Calculated properties

K2Au2HfTe4 (C222)
functional: TASK
onset of strong absorption (10 per μm): 2.151 eV
reflectance at 589 nm: 29.38 %
refractive index at 589 nm: 3.315
extinction coefficient at 589 nm: 0.397
refractive index at 193 nm: 2.059
extinction coefficient at 193 nm: 1.121

titanium dioxide (TiO2) (Ama2, no. 40), on the lattice of GeO2
functional: PBEsol
onset of strong absorption (10 per μm): 4.172 eV
reflectance at 589 nm: 13.13 %
refractive index at 589 nm: 2.136
extinction coefficient at 589 nm: 0.000
refractive index at 193 nm: 2.067
extinction coefficient at 193 nm: 1.138
experiment: unstrained TiO2 (anatase, I41/amd): refractive index = 2.52 (powder, pigment)

RbAgSiCl6 (P312, no. 149), at 1 GPa
functional: HSE06
onset of strong absorption (10 per μm): 6.434 eV
reflectance at 589 nm: 6.717 %
refractive index at 589 nm: 1.700
extinction coefficient at 589 nm: 0.000
refractive index at 193 nm: 2.059
extinction coefficient at 193 nm: 0.147

Al6As5Sb (Pm, no. 6)
functional: HSE06
onset of strong absorption (10 per μm): 3.324 eV
reflectance at 589 nm: 27.19 %
refractive index at 589 nm: 3.179
extinction coefficient at 589 nm: 0.007
refractive index at 193 nm: 1.574
extinction coefficient at 193 nm: 2.927